HSE06 + one-dimensional multiphonon theory predicts that Mg on Hf's site next to interstitial H in monoclinic HfO2 [P21/c] (net spin 1 μB at charge 0 and 0 μB at charge -1) (remark: one charge is never the lowest (negative U); the host also self-traps holes; from an extrapolated curve; near or past the s-wave limit, so it only shows fast capture; such values missed their lab check badly, and real capture can be far faster) has a direct multiphonon capture cross-section at 300 K (hole capture at charge -1) of 3.6e-14 cm², a direct multiphonon capture cross-section at 150 K (hole capture at charge -1) of 3e-14 cm², a direct multiphonon capture cross-section at 450 K (hole capture at charge -1) of 3.9e-14 cm², a direct multiphonon capture coefficient at 300 K (hole capture at charge -1) of 2.4e-07 cm³/s and an activation energy of the capture cross-section near 300 K (hole capture at charge -1) of 0.01 eV.

DD-r2SCAN + one-dimensional multiphonon theory with HSE06 coupling predicts that scandium on the silicon site paired with vanadium on the silicon site in 4H-SiC (Si(k) and Si(k) sites, total magnetization 0 μ_B (q = 0) and 1 μ_B (q = -1), metastable structure at q = 0) (remark: other routes probably dominate; such values missed their lab check badly, and real capture can be far faster) has a direct multiphonon capture cross-section at 300 K (electron capture at charge 0) of 3.2e-22 cm² and a direct multiphonon capture cross-section at 300 K (hole capture at charge -1) of 1.3e-21 cm².

HSE06 + one-dimensional multiphonon theory predicts that an oxygen vacancy defect paired with an oxygen vacancy defect (Vac$_{O}$–Vac$_{O}$) in HfZrO$_{4}$ [Pc] (on the O site with 2 Hf + 1 Zr neighbours at a mean 2.11 Å and the O site with 2 Hf + 2 Zr neighbours at a mean 2.19 Å, net spin 1 μB at charge -1 and 0 μB at charge -2, metastable configuration at charge -1) (remark: one charge is never the lowest (negative U); such values missed their lab check badly, and real capture can be far faster) has a direct multiphonon capture cross-section at 300 K (electron capture at charge -1) of 1.1e-15 cm², a direct multiphonon capture cross-section at 150 K (electron capture at charge -1) of 3.6e-16 cm², a direct multiphonon capture cross-section at 450 K (electron capture at charge -1) of 1.7e-15 cm², a direct multiphonon capture coefficient at 300 K (electron capture at charge -1) of 9.6e-09 cm³/s and an activation energy of the capture cross-section near 300 K (electron capture at charge -1) of 0.03 eV.